compound	space group	functional	volume [Å³/atom]
HfAu₅ intermetallic	Cmmm, no. 65	r2SCAN+D3(BJ)	17.7
Mn₂Pt₅Zn intermetallic	Pbam, no. 55	GGA-PBEsol	14.3
titanium indium oxide (Ti₃InO)	Cmcm, no. 63	r²SCAN	14.9
NaLi2Au3C6	R32	r²SCAN	17.9